Simulation summary

[r2SCAN0] ZnCd₂HgS₃Se (Pm, monoclinic): energy of mixing from Cd3HgS3Se and Zn3HgS3Se in the Amm2 structure = 16.06 meV/atom